| compound | space group | experiment | functional | result |
|---|---|---|---|---|
| rhombohedral RbSbTeSe | R3m, no. 160 | - | r²SCAN+rVV10, with faces that a learned potential relaxed and DFT didn't | formation energy of a 5 nm particle, from slabs that a learned potential relaxed and DFT didn't -0.613 eV per atom |
| TlYTe2 | R-3m | density = 6.49 g/cm³ (α-NaFeO2 type, X-ray density) | r²SCAN+rVV10 | density 6.67 g/cm³; cohesive energy 4.17 eV/atom |